Q: What does r2SCAN give for Zr_{Ca} in ordered Ba₀.₅Ca₀.₅Au (P4/mmm) (substituted fraction x = 1/8)?
A: The cell length a is 3.794 Å, the c is 7.544 Å, the mean dopant–neighbour distance over the 8 closest atoms is 2.895 Å and the change in average atomic volume is -0.860 %.

Task: estimate the r2SCAN result for F₅GaGe (C2/c) (remark: doubtful).
Answer: orientationally averaged effective hole mass (harmonic average) 8.308 mₑ

Q: What does TM give for a (100) slab of B₂CNiRhY (I4̄m2) (film 5.4 angstroms in thickness) (remark: doubtful: it includes the strain energy of another functional's geometry)?
A: The surface energy per unit area is 2.6 J/m2.

Task: estimate the r2SCAN result for Vac_{Pt}⁰ in FePdPtV (I4̄m2) (simulation box of 32 atoms) (remark: doubtful).
Answer: mean density of states in a window of roughly ±0.4 eV centred on EF 0.737 states/eV per atom, DOS spin polarization near EF -59.79 %, cell spin magnetic moment 8.7 Bohr magnetons and largest local magnetic moment (spin contribution) 3.187 Bohr magnetons

Task: estimate the rMS-RPBEl result for FeCu4Se2S2 (Fmm2) (remark: doubtful: it includes the strain energy of another functional's geometry).
Answer: ΔEf -0.1 eV per atom

Q: What does AM05 give for Ca_{Ru} in orthorhombic ruthenium diboride (substituted fraction x = 1/8) (remark: doubtful: it includes the strain energy of another functional's geometry)?
A: The substitution energy E_sub is 4.7 eV.

Q: What does rVV10 give for Br_{Te} (site 2 of 5) in ordered Sb₂S₀.₅Te₂.₅ (Pm) (substituted fraction x = 1/20) (remark: doubtful)?
A: The substitution energy E_sub is -0.8 eV.

Task: estimate the r2SCAN result for the (11-20) surface of Mo2CoNi2Si4 (P-3m1) (3.8 Å film).
Answer: surface energy per unit area 1.8 J/m2